DFT results

compound	system	theory	Si-Si distance (bond to the leaving group) [Å]	magnitude of the imaginary frequency [cm-1]	Si-Cl distance (forming bond) [Å]	angle between the forming bond and the bond to the leaving group [degrees]
transition state in the aqueous oxidation of the Si-Si bond of SiH(SiH3)2-SiH3 (a cluster model of silicon) by Cl2	3 further explicit waters, etchant at 1 mol/L, one-step oxidation; at this point: Si-Cl forms, Si-O forms, Si-Si breaks, Cl-Cl breaks and H transfer	B3LYP-D4/C-PCM	2.432	173	2.789	162